DFT results

compound	symmetry	system	theory	remark	result
H-adsorbed IrSi(011) (Si termination, axis order b < a < c)	-	slab area 1.57 × 10⁻¹⁴ cm² per cell	rev-vdW-DF2	not checked against measurements; at best metastable in rev-vdW-DF2	mean formation energy per adsorbate at 20.3 per nm², against H2(g) -0.20 eV; mean formation energy per adsorbate at 22.9 per nm², against H2(g) -0.11 eV; mean formation energy per adsorbate at 23.5 per nm², against H2(g) -0.07 eV
Ag3BO3	R32	DFT-r2SCAN optimised crystal structure	PBEsol + Boltzmann transport with a constant mean free path	not checked against measurements; the lattice has imaginary phonons at 295 K in one or more functionals	three-axis-averaged transverse orbital Δρ/ρ(0) at Bℓ = 100 T nm (ℓ the mean free path) 0.48 %; three-axis-averaged transverse orbital Δρ/ρ(0) at Bℓ = 1000 T nm (ℓ the mean free path) 29 %; longitudinal orbital MR ratio [ρ(B) − ρ(0)]/ρ(0) at Bℓ = 100 T nm, three-axis mean 0.10 %; longitudinal orbital MR ratio [ρ(B) − ρ(0)]/ρ(0) at Bℓ = 1000 T nm, three-axis mean 4.6 %
low-density non-crystalline InGaZnO4 (mass density 4.75 g/cm³)	-	O atom (bonded to 1 In and 2 Ga at 1.85 to 2.23 Å), pristine, quenched model 7	HSE06 on r2SCAN geometries	such values missed their lab check; a learned potential made the glass	¹⁷O NMR quadrupolar coupling parameter C_Q 5.12 MHz
gas-phase reaction TiCl3(OiPr) → TiCl2(OiPr) + Cl	-	-	r2SCAN-D4//PBE0-D3(BJ)	-	reaction enthalpy for bond cleavage at 298 K 419.7 kJ mol⁻¹
gaseous Ru(PH3)⁺	-	quartet, cation of: (phosphine)ruthenium	ωB97M-V//ωB97X-D3(BJ)	the doublet is spin-contaminated, so the true gap may differ much	electronic energy of the S = 1/2 state relative to the S = 3/2 state 0.51 eV
O interstitial in amorphous In-Ga-Zn-O (In:Ga:Zn = 3:2:1)	-	at a site where it rests at charge 0 as a peroxide ion, with O bonded to In at 2.11 Å, In at 2.34 Å, In at 2.56 Å, and O bonded to In at 2.17 Å, In at 2.26 Å, In at 2.31 Å, Fermi level at the conduction band minimum, against ½O2	HSE06	a learned potential made the glass; not checked against measurements, and a related check on crystals missed; one site in one model; includes a lasting rearrangement of the glass	defect formation energy E^f[X^q] for q = -2 -0.83 eV
O2 adsorbed on the (0001) face of β-Si3N4 carrying 6.0 × 10¹⁴ cm⁻² OH and 6.0 × 10¹⁴ cm⁻² NH	-	associative (non-dissociative) adsorption at 0.67 nm⁻²	ωB97M-V//r2SCAN+rVV10	not checked against measurements; the surface is metastable, as it has a lower form	Ead (negative values indicate attraction to the surface) -0.15 eV
aqueous-phase scission of the indium–oxygen bond in In(OH)F(H2O)-OIn(OH)2(H2O) (a molecular model for In2O3) by HCl	-	reactants plus 3 explicit H2O, preformed etchant complex conc. 1 M, incoming group attaches to the metal first	r2SCAN-D4/SMD//B3LYP-D4	this method missed its lab check; includes the metal's uptake of water; the metal may hold too few waters; forms with a further bridge, which can be much lower, were left out	complexation free energy at 25 °C (reactant complex minus separated reactants) -97.3 kJ mol⁻¹; first transition-state free energy referenced to the reactants at infinite separation (indium–chlorine bond formation, 25 °C) -52.5 kJ mol⁻¹; free energy at 25 °C of the intermediate with the bond unbroken and a new non-aqua ligand on the metal centre, relative to the isolated reactants -114.0 kJ mol⁻¹; ΔG(isolated reactants → transition state 2) for cleavage of the In–O bond at 25 °C -75.7 kJ mol⁻¹; ΔGPC relative to isolated reactants (T = 25 °C) -80.6 kJ mol⁻¹
an N vacancy near the interface of Al2O3 on Al0.25Ga0.75N(0001)	-	1.5 Å into the Al0.25Ga0.75N from interface 1, the Ga face, (0001), of Al0.25Ga0.75N against Al2O3, total charge +2, reaction: H in the N vacancy → the vacancy + H on a nearby anion	r2SCAN + harmonic transition-state theory	one path at one site in one model; only H's modes are counted; no tunnelling; not checked against measurements	hydrogen-to-deuterium isotope effect on the forward reaction rate at 125 °C 1.4; hydrogen-to-deuterium isotope effect on the forward reaction rate at 400 °C 1.4
loss of one O atom from adsorbed MoOI to the Mo(321) surface, leaving MoI* and O*	-	-	RPBE//rev-vdW-DF2	-	forward activation barrier from the adsorbed reactant 0.63 eV
gaseous CH3CH(CH3)OH	-	partial pressure 10 Pa in 100 Pa of N2	unimolecular rate theory on CCSD(T)//PBE0-D3(BJ)	the same calculation in ωB97M-V missed its lab check on main-group rates	log10 of the total first-order rate constant for one-step unimolecular decomposition, in s⁻¹, at 100 °C -25.1; log10 of the total first-order rate constant for one-step unimolecular decomposition, in s⁻¹, at 200 °C -16.9; log10 of the total first-order rate constant for one-step unimolecular decomposition, in s⁻¹, at 300 °C -11.6; log10 of the total first-order rate constant for one-step unimolecular decomposition, in s⁻¹, at 400 °C -7.8; temperature needed for one-step unimolecular decomposition at a total rate of 0.01 s⁻¹ 615 °C
entrance-channel complex of the gas-phase HF + Si(OH)(OSiH3)3 → H2O + SiF(OSiH3)3 reaction	-	singlet; second reactant: a molecular model of a lone silanol; surface modeled: silica	ωB97X-D3(BJ)	-	Si–F distance (bond formed in the reaction) 3.20 Å; Si-F Mayer bond order (bond formed by the reaction) 0.07
aqueous Ge-Si scission with HF2⁻ as the etching species (Ge(SiH3)(OH)2-SiH3 cluster for SiGe)	-	no further explicit waters, etchant at 1 mol/L, associative path	LC-ωPBE-D3(BJ)/SMD//B3LYP-D4	this method missed its lab check; with so few waters the separated reactants lie too high, so the etchant seems too reactive; ωB97M-V's barriers for Ge and SiGe are far above those from measured etch rates	ΔG‡ at 25 °C (maximum rise in G from the reactants or any prior minimum) 136.6 kJ mol⁻¹; per-bond log10 TST rate (rate in s⁻¹) for 1 M etchant at T = 25 °C -11.1
single NH3 molecule on a pristine freestanding hexagonal SiO2 bilayer	-	-	transition-state theory on RPBE-D3(0) on r2SCAN+rVV10 geometries	not checked against measurements; rough, by a factor of ten or more; no tunnelling	per-pore rate of crossing the membrane barrier as log₁₀(r/s⁻¹), from the free gas at 25 °C and 1 bar -13.6; per-pore rate of crossing the membrane barrier as log₁₀(r/s⁻¹), from the free gas at 400 °C and 1 bar -3.0
Si	-	magnesium at a substitutional site (Mg_Si), charge 0, spin 1, about C3v symmetry, nucleus: Si with 3 Si at 2.32 to 2.33 Å and 1 Mg at 2.61 Å, with the most spin, mean of 3 alike	PBEsol on HSE06 geometries	-	atomic spin population (Voronoi partitioning) 0.213 electrons
aqueous-phase scission of the gallium–oxygen bond in GaF2(H2O)-OGa(OH)2(H2O) (a molecular model for Ga2O3) by H3PO4	-	with 3 extra explicit water molecules and 1 M etchant, route where the new group first attaches to the metal	ωB97M-V/SMD//B3LYP-D4	this method missed its lab check; the metal has fewer neighbors than in many solids, so may react far more easily than its film; the metal may hold too few waters; ωB97M-V's barriers on metals are below measured ones; forms with a further bridge, which can be much lower, were left out	ΔG‡ at 25 °C (maximum rise in G from the reactants or any prior minimum) 43.6 kJ mol⁻¹; per-bond log10 TST rate (rate in s⁻¹) for 1 M etchant at T = 25 °C 5.2